First-principles data

r2SCAN+rVV10 run on α-cristobalite SiO2(101) with 4.9 single silanols per nm², band of the torsion of OH bonded to Hf (one mode per cell) at the reacting site before the step Hf-O-H* + ZnEt2 → Hf-O-ZnEt* + C2H6 (earlier: HfCl4 binds at O-H and loses Cl as HCl, then H2O replaces the grafted group's Cl with OH, releasing HCl (three times)), 1.6 nm² cell (remark: less sure, as it couples to atoms that were held) finished: portion of the band attributable to the stated motion = 76 %